Simulation summary

Ru2TiSb (I4/mmm)
functional: r²SCAN
volume per atom: 15.5 A^3/atom

Ta2Ni9Zn (I4/mmm)
functional: GGA-PBEsol
density ρ: 11.45 g/cc
electronic DOS g(E_F): 0.46 per eV per atom

BaSiB2O6 (P1)
functional: G₀W₀@r2SCAN, before the exciton
computed G0W0 band gap without excitonic effects: 8.94 eV

VOF (Pmn21)
functional: GGA-PBE
computed electronic band gap: 0.00 eV

half-Heusler TiNiSn (F-43m)
functional: PBE0
E_g (PBE0): 1.25 eV

Li2ZrV2O5 (C2/m)
functional: r²SCAN
density ρ: 4.97 g/cc
cohesive energy: 5.92 eV per atom

CoAlVO5 (C2/c)
functional: r2SCAN+U
magnetization M: 0.00 Bohr magnetons per atom

NaCuMnSe2 (P63mc)
functional: r²SCAN
density ρ: 4.71 g/cc
formation energy ΔE_cp relative to the most competing phases: 16 meV atom⁻¹
cohesive energy: 3.49 eV per atom